{"compound": "Zn2Cd2SSeTe2", "space_group": "Pm", "method": "r²SCAN", "remark": "doubtful: it includes the strain energy of another functional's geometry", "E_mix (ref. Cd4SSeTe2 and Zn4SSeTe2, both R3m) [meV atom⁻¹]": 13.93}